Compound; System; Theory; Remark; Result
Si(111), with one OH on each top Si atom; etch step (*Si)3Si(OH) + HBr(g) → (*Si)3SiBr + H2O(g) (HBr replacing OH), 1.15 nm² cell; HSE06-D3(BJ)//r2SCAN+rVV10 with a ωB97M-V cluster correction; "r2SCAN+rVV10 missed its lab check on barriers; a higher saddle may lie on the way; the saddle covers only a later part of the step"; "reaction barrier relative to the initial structure of the pathway 0.54 eV; transition state energy ETS referenced to the free reactants 0.00 eV"
a free-standing (111) film of 5 cation layers cut from cubic P-43m ZrO2; at -1.5% biaxial strain, bare, held to its symmetry; r2SCAN+rVV10; "not checked against measurements; keeps its phase only while its symmetry is held"; "average net cation charge from Bader analysis in cation layer 1, counted from the face with positive bound charge 2.68 e; average net cation charge from Bader analysis in cation layer 2, counted from the face with positive bound charge 2.70 e; average net cation charge from Bader analysis in cation layer 3, counted from the face with positive bound charge 2.70 e; average net cation charge from Bader analysis in cation layer 4, counted from the face with positive bound charge 2.70 e; average net cation charge from Bader analysis in cation layer 5, counted from the face with positive bound charge 2.68 e"
amorphous SiO2 with 4.1 OH per nm², carrying the product of O-H* + Ru(C6H6)(chd) → O-Ru(C6H6)(chd·H)*; reaction Ru(C6H6)(chd·H)* + H2 → RuH(C6H6)(chd·H)* + H* (with that H on an atom that held the fragment, and then RuC12H16 leaves to the gas), 1.45 nm² cell, gas at 10 Pa; transition-state theory on r2SCAN+rVV10; "not checked against measurements; a lower path may exist; one patch of a glass that a learned potential made; the precursor's own reaction is doubtful; the reference surface relaxed to a lower form; the slab has a lower form; with estimated vibrations"; "Arrhenius activation energy for reaction from the adsorbed state (250 °C) 0.77 eV; lg(A/s⁻¹) for the forward reaction of the adsorbed reactant, T = 250 °C 12.0; lg(k/s⁻¹) for the reaction starting from the adsorbed state, 250 °C 4.6; common logarithm of the rate coefficient for the reverse process (per second) at 250 °C 5.8; log10 γ (γ = reaction probability per collision) at 250 °C -8.9"
a-In–Ga–Zn–O with cation ratio In:Ga:Zn = 1:4:1; "O atom (bonded to 3 Ga; to 3 Ga and 1 Zn without the defect; 3.98 Å from the defect) at an O vacancy holding one H (charge -1; as H on metal; the missing O was bonded to 3 Ga; nearest metals Ga at 1.8 Å, Ga at 2.0 Å, Ga at 2.3 Å, In at 2.8 Å and Ga at 2.9 Å)"; LAK on r2SCAN geometries; "such values missed their lab check; a learned potential made the glass; metals trap two of the electrons, and in HSE06 such forms are almost never as stable as charge +1; includes a lasting rearrangement of the glass"; ¹⁷O quadrupole coupling constant (C_Q) 3.07 MHz
δ3-MoN; -; rev-vdW-DF2; not checked against measurements; ΔHf(298 K) from Mo(s) and N2(g, 1 bar), harmonic approximation -0.573 eV atom⁻¹
amorphous oxide of In and Ga in the atomic ratio 3:1; "O atom (bonded to 3 In and 1 Ga; 2.94 Å from the defect) at interstitial H (charge +1; as a hydroxyl; nearest metals In at 2.6 Å, In at 2.7 Å, In at 2.8 Å, In at 2.9 Å and In at 3.0 Å)"; DFT-r2SCAN; "not checked against measurements; a learned potential made the glass; includes a lasting rearrangement of the glass; without the cell's charged background, about 0.2 eV higher per unit of positive charge; with the core hole its sign may differ"; "initial-state O 1s core-level binding energy shift relative to the O average in the defect-free film 0.51 eV; change in the atom's initial-state O 1s binding energy on introducing the defect 0.22 eV"
low-density amorphous InGaZnO4 (5.24 g/cm³); "Ga atom (neighbours O at 1.83, 1.83, 1.86 and 1.88 Å; nearest metal Ga at 2.97 Å; 3.51 Å from the defect) at interstitial H (charge +1; as a hydroxyl; nearest metals In at 2.6 Å, Zn at 2.6 Å, Ga at 2.7 Å, In at 2.8 Å and Zn at 2.8 Å)"; DFT-r2SCAN; "not checked against measurements; a learned potential made the glass; without the cell's charged background, about 0.2 eV higher per unit of positive charge; with the core hole its sign may differ"; "initial-state Ga 1s core-level binding energy shift relative to the Ga average in the defect-free film 0.11 eV; change in the atom's initial-state Ga 1s binding energy on introducing the defect 0.35 eV"
gaseous CoO2; name: cobalt dioxide; ωB97M-V//ωB97X-D3(BJ); "a ground state's spin is unsure; spin-contaminated"; sextet energy relative to the quartet (without ZPE) 0.11 eV
adsorbate-free Cu(111); one impact of a neutral 25 eV Ar atom, incident along the normal, aimed at a point 0.1 Å from the middle of the widest gap between the top atoms, on a line that passes 1.36 Å from Cu at the top and 1.47 Å from Cu at the top, slab at 0 K, at the moment of the greatest force on the projectile; r2SCAN molecular dynamics; one trajectory, not a mean; "force F exerted on the projectile 24.1 eV/Å; distance between the projectile and the nearest Cu atom 1.64 angstrom; projectile depth coordinate measured from the host's highest atom (positive into the solid) -0.76 angstrom; kinetic energy of the projectile 9.92 eV"
an isolated pair of neutral C and F atoms; lowest electronic state found, head-on collision, by centre-of-mass energy; scalar-relativistic r2SCAN; not checked against measurements; "distance of closest approach at 1 eV 0.929 angstrom; distance of closest approach at 3 eV 0.899 angstrom; distance of closest approach at 10 eV 0.826 angstrom; distance of closest approach at 30 eV 0.715 angstrom; distance of closest approach at 100 eV 0.557 angstrom; distance of closest approach at 300 eV 0.4006 angstrom"
AlH3Cl* → AlH3* + Cl* on Al/Ir-terminated IrAl(110); -; RPBE//rev-vdW-DF2; a bond is so stretched that an adsorbate may be little more than its pieces; transition-state energy relative to the adsorbed reactant 0.75 eV
clean TiN(100) surface; "reaction MoCl5 → MoCl4* + Cl* at a full inhibitor layer of butyltrihydroxysilane (bound by Si(nBu)(OH)3 → SiC4H11O3* + ½ H2; 5.6 per nm²), 1.78 nm² cell, gas at 10 Pa"; transition-state theory on optB88-vdW//r2SCAN+rVV10; "not checked against measurements; a surface atom is drawn up, over an unknown barrier; from a constrained structure, not a true saddle; its electronic state is in doubt; the adsorbed precursor is ionized, so this holds only at about one per cell; the final products' energy is unknown; with estimated vibrations"; "log10 of the net rate per site in s⁻¹ at 250 °C, ignoring competing reactions -46.8; log10 of the net rate per site in s⁻¹ at 400 °C, ignoring competing reactions -36.9; log10 of the net rate per site in s⁻¹ at 550 °C, ignoring competing reactions -30.6"